GeBiSe3 [R-3] by r²SCAN+D3(BJ) => hole conductivity effective mass (directional harmonic mean) 0.414 mₑ
SnCdK2I6 [R3] by AM05 => hole conductivity effective mass (directional harmonic mean) 0.818 mₑ, Voigt–Reuss–Hill shear modulus 4.22 GPa, Young's modulus (Voigt–Reuss–Hill average) 11.69 GPa, elastic stiffness coefficient c11 26.59 GPa, elastic stiffness coefficient c12 16.61 GPa
hexachlorobenzene (C6Cl6), +1% biaxial (100) strain at constant perpendicular cell length by rVV10 (remark: doubtful) => hole conductivity effective mass (directional harmonic mean) 3.059 mₑ
VTaNa2S4 [P-62m] by PBEsol => hole conductivity effective mass (directional harmonic mean) 1.060 mₑ, relative energy E_rel (reference: P-6m2 ordering) -2.078 meV per atom
GaAlZn2Ag2Se6 [P1], -4.5% uniaxial strain parallel to [010] by r2SCAN => hole conductivity effective mass (directional harmonic mean) 0.847 mₑ, total energy per atom referenced to zero strain 9.415 meV per atom, applied uniaxial stress (σ > 0 for tension) -2.645 GPa
C8H8N2O2 [C2/c], at 1.5 GPa by HISS (remark: doubtful) => hole conductivity effective mass (directional harmonic mean) 4.501 mₑ
CaSiCl6 [Fm-3m] by r2SCAN (remark: doubtful) => hole conductivity effective mass (directional harmonic mean) 1.734 mₑ
C15H15N3O2 [P-1] by r²SCAN+D3(BJ) => hole conductivity effective mass (directional harmonic mean) 2.865 mₑ
MnTiO4 [P21/c], ε_biax = -2% in the (001) plane by PBEsol (remark: doubtful) => hole conductivity effective mass (directional harmonic mean) 1.798 mₑ
NaBiZr2O6 [C2/m] by r2SCAN (remark: doubtful) => hole conductivity effective mass (directional harmonic mean) 2.087 mₑ
β-GaAgO2, ε_biax = +0.5% in the (100) plane by r2SCAN (remark: doubtful) => hole conductivity effective mass (directional harmonic mean) 5.084 mₑ
Al2SeSCl2 [Pm], +2.4% uniaxial strain parallel to [010] by rev-vdW-DF2 => hole conductivity effective mass (directional harmonic mean) 1.396 mₑ, median optical excitation energy 7.069 eV
C6H4ClNO [P21] by rVV10 (remark: doubtful) => hole conductivity effective mass (directional harmonic mean) 2.231 mₑ
ilmenite-type MgGeO3 [R-3], +1% [0001] uniaxial strain, lateral dimensions fixed by r2SCAN => hole conductivity effective mass (directional harmonic mean) 1.806 mₑ, total energy per atom referenced to zero strain 0.758 meV per atom, applied uniaxial stress (σ > 0 for tension) 3.069 GPa
Ga2TlAg3S6 [I-4] by LDA (remark: doubtful: the gap is so narrow that the bands may be inverted) => hole conductivity effective mass (directional harmonic mean) 0.132 mₑ
SnO2 [P6222] by HSE06 (remark: doubtful) => hole conductivity effective mass (directional harmonic mean) 8.441 mₑ